In5AlAs4Sb2 (Pmm2) / PET-OMat-S (machine-learned potential) / lowest Γ-point phonon frequency excluding acoustic modes (imaginary reported as negative) 36.16 1/cm
V3SbRh12 (Im-3m) / GGA-PBEsol / average volume per atom 13.8 A^3/atom
Y2SnC (P63/mmc), -1.2% uniaxial strain along [11-20] / r²SCAN / unit-cell parameter a 3.636 angstrom / length of lattice vector c 15.74 angstrom / ρ 5.732 g/cm3 / average nearest-neighbour interatomic distance 2.691 angstrom / shortest bond length from Sn to its first coordination sphere 3.330 angstrom / distance from tin to the furthest atom in its first coordination sphere 3.636 angstrom
PdNi2Si4 (R-3m) / mBEEF / calculated bandgap energy 0.00 eV
Ni5AgSe (P4/mmm) / r²SCAN / average volume per atom 12.7 A^3/atom
As2S2Se (R3m), -0.5% biaxial strain in the (0001) plane / SevenNet-0+D3(BJ) (machine-learned potential) / average volume per atom 21.0 A^3/atom
Cr<sub>5</sub>Fe<sub>3</sub> (Cmmm, No. 65) / DFT-LDA / magnetic moment per atom 0.00 μ_B/atom
Ta<sub>4</sub>AuC<sub>2</sub>P (P-6m2, No. 187) / PET-MAD-S 1.6 (machine-learned potential) (remark: without LO-TO splitting) / ω<sub>max</sub>(Γ) 618 1/cm
Sc<sub>4</sub>Pt<sub>2</sub>PdNi (R-3m, No. 166) / PBEsol+DMFT / largest screened d-shell local moment in the paramagnetic phase 0.095 μ_B / maximum instantaneous local moment of a d shell 1.004 μ_B / quasi-particle mass in units of the bare band mass 1.080
post-perovskite magnesium metasilicate, pressurized to 3 GPa / r²SCAN / reflectance at 589 nm 7.566 % / RI at 589 nm 1.759 / imaginary part of the refractive index at 589 nm 0.000 / RI at 193 nm 1.969 / imaginary part of the refractive index at 193 nm 0.043 [experiment: MgSiO3 (clinoenstatite, P21/c) at ambient pressure: refractive index 1.66 (at 589 nm)]
HfZr<sub>2</sub>Se<sub>6</sub> (P-31c, No. 163), +2% equibiaxial strain in (0001), other strain components zero / rev-vdW-DF2 / calculated bandgap energy 0.33 eV
CrRu<sub>2</sub>MgZn (Pmmn, No. 59) / HSEsol / N(E) within ~0.4 eV of E<sub>F</sub> 0.307 states/eV per atom